DFT results

We ran r²SCAN on HSE06 geometries on a substitutional Au impurity at the Si site (Au_Si) in alpha-quartz silica [P3_221] (charge +1, spin 1, about C1 symmetry, nucleus: O with 2 Si at 1.59 to 1.63 Å, 4.06 Å from the atom with the most spin) (remark: in a test radical the isotropic part was over 25% off the all-electron value) and found that its isotropic hyperfine interaction with the oxygen-17 nucleus is -3.58 MHz and its electron–nuclear dipolar coupling constant T for ¹⁷O (A∥ = A_iso + 2T) is -5.80 MHz.
When a Cu interstitial defect (Cu_i) in monoclinic hafnium oxide [P2_1/c] (charge +2, spin 1/2, about Ci symmetry, nucleus: O with 1 Cu at 1.90 Å and 3 Hf at 2.14 to 2.20 Å, 1.9 Å from the atom with the most spin, mean of 2 alike) is calculated with DD-PBE0 on HSE06 geometries, the isotropic hyperfine interaction with the oxygen-17 nucleus is -31.7 MHz, the electron–nuclear dipolar coupling constant T for ¹⁷O (A∥ = A_iso + 2T) is -17.0 MHz, the ¹⁷O quadrupole coupling constant is -3.36 MHz and the spin density integrated over the atom's Voronoi cell is 0.093 electrons.